Calculated properties

We ran r²SCAN on Gd3AuO6 (P-1) and found that its net magnetization is 0.0 μ_B/atom.

When LaCo9Ge4 (I4/mcm) is calculated with r²SCAN, the enthalpy of formation is -0.2 eV per atom.

When a (001) slab of Ir5Ge2B (I4/mcm) is calculated with r²SCAN, the surface energy σ is 0.5 J/m².

When MoRe2C (P3m1) is calculated with r²SCAN, the K0 is 365 GPa.